Simulation summary

## c-boron nitride, substitutional Cu impurity at the B site, charge 0, spin 1, about C2v symmetry, nucleus: N with 4 B at 1.55 to 1.57 Å, 4.02 Å from the atom with the most spin, mean of 4 alike
HSE06 results
isotropic ¹⁴N hyperfine coupling a: 2.27 MHz
axial ¹⁴N hyperfine coupling b (A∥ = a + 2b): 0.79 MHz
quadrupole coupling eQVzz/h of ¹⁴N: -0.15 MHz
field-gradient asymmetry η: 0.64
net spin on the atom (in its Voronoi cell): 0.023 electrons
net s spin on the atom (in its PAW sphere): 0.002 electrons

## 2H-aluminum nitride, substitutional Ga impurity at the Al site next to a N vacancy defect, charge -2, spin 1/2, about Cs symmetry, nucleus: N with 4 Al at 1.86 to 1.94 Å, 3.55 Å from the atom with the most spin, mean of 2 alike
DD-PBE0 on HSE06 geometries results
isotropic ¹⁴N hyperfine coupling a: 26.2 MHz
axial ¹⁴N hyperfine coupling b (A∥ = a + 2b): 2.29 MHz
quadrupole coupling eQVzz/h of ¹⁴N: -0.21 MHz
net spin on the atom (in its Voronoi cell): 0.055 electrons